Within DFT-PBEsol, Cd replacing Mg (site 1 of 2) in Mg$_{2}$La (space group P6$_{3}$/mmc, No. 194) (1 out of 24) is found to have a density of states within about 0.4 eV of the Fermi energy of 1.074 states/eV per atom.
Within PBEsol+SOC, Ba$_{2}$UCoO$_{6}$ (space group Fm$\bar{3}$m, No. 225) is found to have a highest spin magnetic moment among all atomic sites of 2.458 μB and a magnitude of the largest atomic orbital magnetic moment of 0.262 μB.
The (100) surface of CaAg2SiSe4 (space group I222) (3.5 Å film) was studied in DFT-HSE06, where its VBM depth below vacuum equals 6.37 eV.
The (110) surface of PtPd4 (space group I4/m) (8.7 Å film) was studied in HSE12s (remark: doubtful: it includes the strain energy of another functional's geometry), where its surface energy σ equals 1.50 J/m^2.
The (100) surface of La2SbTe3 (space group P4/nmm) (11.1 Å film) was studied in DFT-PBEsol, where its work function φ equals 4.52 eV.
A neutral Ga vacancy (site 2 of 2) in ordered In$_{0.5}$Ga$_{0.5}$As (space group I$\bar{4}$2m, No. 121) (32-atom host supercell) was studied in r2SCAN-L, where its calculated max. energy gap near E$_{F}$ equals 0.271 eV and its calculated energy separation between the highest filled and lowest empty states equals 0.000 eV. In experiments on In0.5Ga0.5As (alloy), the band gap is 0.8 eV (polycrystal, 100 K, direct, n = 5e16 to 2.5e18 cm-3, photoconductivity).
A (010)-oriented slab of RuIrCo$_{3}$ (slab thickness of about 7 Å, surface indexed in the ordered cell) was studied in DFT-r2SCAN (remark: doubtful), where its work function φ equals 4.66 eV.
Ge substituting for Bi in Ag4BiSb (space group F-43m) (1 in 4) was studied in PET-OMat-S (machine-learned potential), where its substitutional energy equals 0.46 eV.